Calculated properties

r2SCAN+SOC run on VRh3 (Pm-3m), Mo substituting for V, 1 in 8 finished: mean density of states in a window of roughly ±0.4 eV centred on E_F = 0.687 states/eV per atom